First-principles data

| compound | symmetry | case | theory | remark | surface energy [J/m2] |
|---|---|---|---|---|---|
| Hf1 Pt2 | Fm-3m, cubic | (2 1 1) facet | DFT (r2SCAN) | perhaps lowered by a distortion | 1.23 |
| Gd2Pd2O7 | Imma | (100) surface | DFT (r2SCAN) | - | 1.81 |